DFT results

Formula & Symmetry & System & Theory & Surface energy per unit area [J/m2] \\
\hline
(001) monoclinic LiO$_{2}$Pr surface & P2$_{1}$/c, no. 14 & film 5.5 angstroms in thickness & DFT-PBEsol & 0.84 \\
Cd3SeTe2 & Cc & (010) surface, 13.5 Å film & bond-order (force field) & 0.63 \\
(100) tetragonal CaNiRhSi$_{2}$ surface & I$\bar{4}$m2, no. 119 & film 7.9 angstroms in thickness & DFT (r2SCAN) & 1.58 \\
(101) tetragonal Ir$_{2}$Nb surface & I4$_{1}$/amd, no. 141 & film 7.7 angstroms in thickness & DFT-PBEsol & 3.35 \\